Computed values

[HSE06] monoclinic HfO2, strontium–tantalum defect pair (Sr_Hf–Ta_Hf), charge -2, spin 1/2, about C1 symmetry, nucleus: Sr with 7 O at 2.28 to 2.47 Å, part of the defect, 3.32 Å from the atom with the most spin (remark: the isotropic part lacks core polarization): ⁸⁷Sr hyperfine principal value A1 (ordered by increasing magnitude) = 0.06 MHz, ⁸⁷Sr hyperfine principal value A2 (ordered by magnitude) = 0.08 MHz, ⁸⁷Sr principal hyperfine coupling constant of largest magnitude = -0.24 MHz